First-principles data

* hydroxylated monoclinic HfO2(001), with 7.6 bridging OH per nm², reaction O-H* + SiH(NMe2)3 → O-SiH(NMe2)2* + HNMe2 (first ligand exchange), 1.06 nm² cell: rev-vdW-DF2//r²SCAN+rVV10 (remark: r2SCAN+rVV10 missed its lab check on barriers; the path ends above the lowest product, and the step's own rise may be far lower) overall energy barrier including desorption (largest rise from any state to a subsequent one) 1.31 eV
* Mo3Si [Pm-3n], P migration by the interstitial mechanism: PBEsol + harmonic transition-state theory on rescaled r²SCAN geometries and vibrations (remark: not checked against measurements; most of the impurity would be trapped at vacancies, so a measured diffusivity would be lower) log10 of the diffusion coefficient in m²/s at 100 °C -8.8, log10 of the diffusion coefficient in m²/s at 400 °C -8.2, log10 of the diffusion coefficient in m²/s at 800 °C -7.9, diffusion activation energy Q (from the slope of the Arrhenius plot at 400 °C) 0.10 eV, log10 D_0 (D_0 in m²/s, T = 400 °C) -7.4
* the reaction MoOF4* + Al* → MoOF3* + AlF* on Mo(110) precovered with 14.3 Al per nm², 1.12 nm² cell: rev-vdW-DF2 (remark: this method missed its lab check on clean surfaces' barriers; the saddle has no imaginary mode on a rigid slab) transition-state energy relative to that on the clean surface, both referenced to the gas phase 1.21 eV
* OH-terminated α-cristobalite SiO2(101), 4.9 single SiOH/nm², reaction O-H* + CrO2Cl2 → O-CrO2Cl* + HCl (first ligand exchange), 1.63 nm² cell: transition-state theory on HSE06-D3(BJ)//r²SCAN+rVV10 (remark: r2SCAN+rVV10 missed its lab check on barriers) log10 k (s⁻¹) for barrier crossing from the adsorbed state, 300 °C 5.8, log10 k (s⁻¹) for barrier crossing from the adsorbed state, 400 °C 6.6
* amorphous In-Zn mixed oxide with a molar In-to-Zn ratio of 2:1, O atom (neighbours Zn at 1.90 Å (which has 5 O), In at 2.09 Å (5 O), In at 2.13 Å (6 O), In at 2.25 Å (6 O)), defect-free, quenched sample 6, 1 eV broadening, energy scale calibrated to ZnO's measured peak: r²SCAN with half a core hole (remark: not checked against measurements; a learned potential made the glass) oxygen K-edge photoabsorption cross section at peak 1 of 2 0.93 Mb, O K-edge XAS peak cross-section (peak 2 of 2) 1.17 Mb
* reaction Ir(C2H4)2(Cp)* → Ir(C2H4)2* + (Cp)* on Ir(211) precovered with 5.5 H per nm², 1.82 nm² cell: harmonic transition-state theory on r²SCAN+rVV10//rev-vdW-DF2 (remark: the same calculation in rev-vdW-DF2 missed its lab check on clean surfaces' barriers; the barrier may be far too high, as the path may not begin at the reactant's lowest pose; may be too fast, as any rise to the separated fragments isn't counted) log₁₀ of the reaction probability per gas-surface collision at 300 °C, without blocking by the layer 0.0
* alpha-alumina, carbon dopant on an oxygen site (C(O)), neutral, 2 unpaired electrons, 1e20 defects/cm³, averaged over directions: r²SCAN + T-matrix and Boltzmann transport (remark: this method missed its lab check; leaves out scattering by the defect's spin or reorientation) κ_L (300 K, boundary MFP 20 nm) 12.5 W/m-K, κ_L (300 K, boundary MFP 100 nm) 21.0 W/m-K, κ_L (300 K, boundary MFP 1000 nm) 31.2 W/m-K
* a single Zr adatom on Ag(111): GGA-PBEsol (remark: the same calculation in r2SCAN+rVV10 missed its lab check on barriers) ΔE_hop, easy direction 0.014 eV
* gas-phase protolysis Ti(N(CH3)2)4 + (CH3)2NNH2 → Ti(CH3N(CH3)NH)(N(CH3)2)3 + HN(CH3)2: transition-state theory with Eckart tunneling on PBE0-D3(BJ)//ωB97X-D3(BJ) (remark: the same calculation in ωB97M-V missed its lab check on rates) log10 k at 100 °C (high-pressure limit, k in cm³ molecule⁻¹ s⁻¹) -21.8, log10 k at 200 °C (high-pressure limit, k in cm³ molecule⁻¹ s⁻¹) -20.8, log10 k at 300 °C (high-pressure limit, k in cm³ molecule⁻¹ s⁻¹) -20.1, log10 k at 400 °C (high-pressure limit, k in cm³ molecule⁻¹ s⁻¹) -19.5
* amorphous indium gallium zinc oxide with an atomic ratio of In:Ga:Zn = 5:1:6, O atom (bonded to 1 In and 3 Zn; 3.97 Å from the defect) at interstitial H (charge +1; as a hydroxyl; nearest metals Zn at 2.4 Å, Ga at 2.6 Å, Zn at 2.6 Å, Zn at 2.7 Å and In at 2.8 Å): r²SCAN (remark: such values missed their lab check; a learned potential made the glass) ¹⁷O quadrupolar coupling constant C_Q -2.24 MHz, η_Q 0.87
* post-reaction complex for the gas-phase ligand metathesis Ta(CH3)2I3 + Al(CH3)3 → Ta(CH3)3I2 + Al(CH3)2I, singlet: PW6B95-D3(BJ)//ωB97X-D3(BJ) (remark: not checked against measurements) H − H(separated reactants) at 298 K -75.5 kJ mol⁻¹
* added Mo atom in a-ZrO2, charge 0, mean over cells' lowest sites: r²SCAN (remark: this method missed its lab check; a learned potential made the glass; an electronic state is unsure) distance from Mo to its nearest neighbor 2.10 Å
* zinc-blende indium phosphide, complex formed by antisite phosphorus on the indium sublattice and the indium vacancy (P(In)–V(In)), charge 0, spin 1/2, about Cs symmetry, nucleus: P with 3 In at 2.55 to 2.56 Å, with the most spin: HSE (remark: a lower, rearranged state exists; the isotropic part lacks core polarization) eigenvalue of A(³¹P) closest to zero 46.6 MHz, ³¹P hyperfine parameter A_yy (principal value of intermediate magnitude) 47.1 MHz, ³¹P principal hyperfine coupling constant (largest in magnitude) 763 MHz
* 6-layer MoS2 in the AbA CaC AbA BcB CaC AbA stacking sequence, sites lettered from the bottom, anions in capitals: optB86b-vdW (remark: not checked against measurements) interplanar spacing across the van der Waals gap between layers 1 and 2 from the bottom 3.038 Å, interplanar spacing across the van der Waals gap between layers 2 and 3 from the bottom 3.036 Å, interplanar spacing across the van der Waals gap between layers 3 and 4 from the bottom 3.035 Å, interplanar spacing across the van der Waals gap between layers 4 and 5 from the bottom 3.035 Å, interplanar spacing across the van der Waals gap between layers 5 and 6 from the bottom 3.037 Å
* diamond cubic silicon [Fd-3m, #227], complex formed by substitutional boron and a manganese interstitial defect (B(Si)–Mn(i)), charge 0, Cs but nearly C3v symmetry, local vibrational mode: the highest of 3: r²SCAN Δω_harm (¹¹B→¹⁰B at defect B) 27.8 1/cm, ²⁸Si→³⁰Si isotope shift of the harmonic frequency for one Si atom 2.08 Å from the defect's B -2.2 1/cm
* wurtzite gallium nitride [P63mc, #186], complex formed by a germanium dopant on a gallium site and the nitrogen vacancy (Ge(Ga)–V(N)), net spin 1 μB at charge +1 and 0 μB at charge 0: HSE (remark: such values missed their lab check) reorganization energy in charge state +1, from the optimized geometry of charge state 0 0.59 eV, Huang-Rhys parameter for charge state +1, from the relaxed geometry of charge state 0 17, ħΩ (charge +1, +1/0 configuration coordinate) 29 meV, reorganization energy in charge state 0, from the optimized geometry of charge state +1 0.59 eV, Huang-Rhys parameter for charge state 0, from the relaxed geometry of charge state +1 17, ħΩ (charge 0, +1/0 configuration coordinate) 30 meV
* zinc-blende InSb [F-43m], Li on In's site: r²SCAN+rVV10 lithium Bader net charge at a total defect charge of -2 0.84 e
* gaseous ZnH(SiH3), name: hydrido(silyl)zinc: binary-encounter-Bethe (BEB) theory on G0W0 levels//ωB97X-D3(BJ) (remark: not checked against measurements) Maxwellian EII rate coefficient at kT_e = 2 eV 3e-16 m³/s, Maxwellian EII rate coefficient at kT_e = 3 eV 2.3e-15 m³/s, Maxwellian EII rate coefficient at kT_e = 5 eV 1.4e-14 m³/s, Maxwellian EII rate coefficient at kT_e = 10 eV 6.6e-14 m³/s
* an extra Hf atom in amorphous Zr41Si11N48, relaxed from the largest voids, mean over sites: r²SCAN (remark: a learned potential made the glass) atoms-in-molecules (AIM) charge on Hf in its relaxed site 2.06 e, volume assigned to hafnium at rest by Bader partitioning of the charge density 13.1 Å3, magnetic moment of Hf at rest 0 μ_B, d_min(Hf–X) at rest, X = any neighbouring atom 2.07 Å
* glassy In2O3, In atom (neighbours O at 2.10, 2.11, 2.14, 2.16 and 2.25 Å; nearest metal In at 3.23 Å; 2.61 Å from the defect) at interstitial H (charge +1; as a hydroxyl; nearest metals In at 2.6 Å, In at 2.7 Å, In at 2.7 Å, In at 2.9 Å and In at 2.9 Å): LAK on r²SCAN geometries (remark: such values missed their lab check, which had only other elements; a learned potential made the glass) ¹¹⁵In NQCC (C_Q) -200 MHz, η_Q 0.82
* B-O bond-breaking reaction in wet etching of borosilicate glass (modeled as a B(OH)2-OSi(OH)3 cluster) by aqueous HF, 6 further explicit waters, etchant at 1 mol/L, associative path: r²SCAN-D4/SMD//B3LYP-D4 (remark: this method missed its lab check) reactant-complex free energy at 25 °C, referenced to the free reactants 2.7 kJ mol⁻¹, free energy of TS1 (B–F formation with H transfer) relative to the isolated reactants at 25 °C 32.1 kJ mol⁻¹, relative Gibbs energy of intermediate 1 (adduct, 25 °C, separated reactants = 0) 3.3 kJ mol⁻¹, ΔG‡(TS2, H transfer) measured from the separated reactants at 25 °C 19.5 kJ mol⁻¹, Gibbs free energy of the second intermediate (adduct) relative to the separated reactants at 25 °C 18.0 kJ mol⁻¹, ΔG(separated reactants → B-O cleavage TS3) at 25 °C 30.7 kJ mol⁻¹
* bare Ta(110), ordered monolayer of the amine C6H7N (R-NH2 → RNH2*, R = phenyl), 3.72 molecules per nm², 2 per cell: BEEF-vdW on rev-vdW-DF2 geometries (remark: this kind of calculation missed its lab check; such changes were mostly too negative; a ring has leant over, and binds through its carbons) work function shift relative to the uncoated surface -1.97 eV
* the reaction Ni(CH2CHCH2)2* → Ni(CH2CHCH2)(CH2CCH2)* + H* on Si-terminated NiSi2(111) precovered with 5.2 CH2CHCH2 per nm², 1.15 nm² cell: rev-vdW-DF2 (remark: this method missed its lab check on clean surfaces' barriers; the layer has a lower arrangement that the search missed; the surface itself rearranges; the search may have missed a lower arrangement of the layer) apparent activation barrier, referenced to the gas-phase reactant 1.96 eV
* zinc-blende GaP [F-43m], Li on Ga's site, charge -1, spin 1/2, about C3v symmetry, nucleus: Ga with 4 P at 2.33 to 2.38 Å, 6.01 Å from the atom with the most spin, mean of 3 alike: HSE (remark: rough, as it's sensitive to the k-mesh; the isotropic part lacks core polarization) ⁶⁹Ga principal hyperfine coupling constant (smallest in magnitude) -0.57 MHz, gallium-69 hyperfine parameter along the principal axis of second-strongest coupling -0.69 MHz, ⁶⁹Ga principal hyperfine coupling constant (largest in magnitude) 10.7 MHz
* amorphous In-Ga mixed oxide with a molar In-to-Ga ratio of 2:1, In atom (bonded to 6 O; 3.34 Å from the defect) at interstitial H (charge -1; as H on metal; nearest metals In at 1.8 Å, In at 1.8 Å, Ga at 3.0 Å, Ga at 3.1 Å and In at 3.3 Å): LAK on r²SCAN geometries (remark: such values missed their lab check, which had only other elements; a learned potential made the glass; usually not the lowest form at this charge) ¹¹⁵In NQCC (C_Q) -128 MHz
* 4H-silicon carbide [P63mc, #186], mercury dopant on a silicon site (Hg(Si)), 4H polytype, charge 0, spin 1, on the hexagonal site of Si, about Cs symmetry, nucleus: Hg with 4 C at 2.12 to 2.21 Å, part of the defect, 2.21 Å from the atom with the most spin: PBEsol on HSE06 geometries (remark: the isotropic part lacks core polarization) isotropic ¹⁹⁹Hg hyperfine coupling a -335 MHz, anisotropic ¹⁹⁹Hg hyperfine constant b (A∥ = a + 2b) -78.1 MHz
* amorphous In-Ga oxide (In:Ga = 1:5), Ga atom (bonded to 5 O; 3.38 Å from the defect) at interstitial H (charge -1; as a hydroxyl; nearest metals Ga at 2.3 Å, Ga at 2.7 Å, Ga at 2.7 Å, Ga at 2.7 Å and In at 2.8 Å): HSE06 on r²SCAN geometries (remark: such values missed their lab check; a learned potential made the glass; metals trap two of the electrons, and in HSE06 such forms are almost never as stable as charge +1; includes a lasting rearrangement of the glass) ⁷¹Ga quadrupolar coupling constant C_Q 13.4 MHz
* elementary step SiH3SiHSiH2* → SiH3SiH* + SiH2* on CoSi2(110) with mixed Co/Si termination: harmonic transition-state theory on RPBE//rev-vdW-DF2 (remark: the saddle has no imaginary mode on a rigid slab; the barrier may be too low, as DFT didn't follow the whole path) 200 °C forward rate constant, log10(k/s⁻¹) 9.9, 300 °C forward rate constant, log10(k/s⁻¹) 10.4, 400 °C forward rate constant, log10(k/s⁻¹) 10.9, log10 of the reverse rate coefficient in s⁻¹ per surface site at 300 °C, for unit coverages of the reacting species 6.1
* gas-phase dissociative ionization e⁻ + SnCl2(NMe2)2 → SnCl2(NMe2) + NMe2⁺ (rearranged) + 2 e⁻: B2GP-PLYP-D3(BJ)//ωB97X-D3(BJ) (remark: not checked against measurements) thermodynamic threshold energy at 0 K 7.90 eV
* Pt(111)/wz-Al0.67Sc0.33N(0001)/Pt(111) heterostructure under short-circuit conditions, 8 cation planes thick, ordered alloy with zigzag chains of the rarer cation, fcc Pt strained to fit the film, abrupt single-domain model, with Mo in place of the metal of the electrode's first plane at its top interface: PBEsol on r²SCAN+rVV10 geometries (remark: not checked against measurements; an electrode reconstructed; such voltages were far off in lab checks, mostly with the wrong sign) internal bias voltage at zero displacement field (top minus bottom electron barrier height) -0.79 V
* CF2/Ni(100), clean surface, coverage 1.04 per nm², intact: rev-vdW-DF2 (remark: at best metastable, as a reacted form is lower in r2SCAN+rVV10) shortest C_ads–Ni_surf bond distance 1.90 Å
* one zinc atom incorporated substitutionally on the titanium sublattice 1.0 Å beneath the C49-TiSi2(021) surface terminated by silicon, axes a < c < b, Zn relaxes off the site: r²SCAN+rVV10 on rescaled rev-vdW-DF2 geometries (remark: the same calculation in rev-vdW-DF2 missed its lab check on pure metals; the real surface would probably be partly covered by its own adatoms) substitution energy of Zn for Ti relative to bulk Zn and bulk Ti 2.42 eV